Calculated properties

Formula & Symmetry & Method & Remark & Result \\
\hline
Ba$_{2}$SrIrO$_{6}$ & Fm$\bar{3}$m & PBE & not the ground state & net spin moment 0.2 μB/atom \\
CrMnSb2 & Pnnm & LDA & - & D(E) averaged from about 0.2 eV below to about 0.2 eV above E$_{F}$ 0.661 states/eV per atom; spin polarization near the Fermi level -15.79 %; largest single-site spin moment (m$_{max}$) 2.648 Bohr magnetons \\
ZrO$_{2}$ (zirconium(IV) oxide) & Pnma & revTPSS & - & hole eff. mass (directional harmonic avg.) 2.038 mₑ \\
CuScNF & P3m1 & r²SCAN & doubtful & hole eff. mass (directional harmonic avg.) 6.004 mₑ \\